Calculated properties

KRb2Bi (F-43m)
functional: PBE
remark: doubtful: the cell and its end members may not have kept one structure
energy of mixing from Rb3Bi and K3Bi in the Fm-3m structure: -6.009 meV/atom